hexagonal BN, boron–nitrogen complex (B_N–N_B), at the measured lattice, charge -1, spin 1/2, about C1 symmetry, nucleus: B with 3 N at 1.38 to 1.45 Å, 2.49 Å from the atom with the most spin / r²SCAN on HSE06 geometries (remark: this charge is never the stable one; in a test radical the isotropic part was over 25% off the all-electron value) / isotropic ¹¹B hyperfine coupling a: 4.66 MHz / axial ¹¹B hyperfine coupling b (A∥ = a + 2b): 2.55 MHz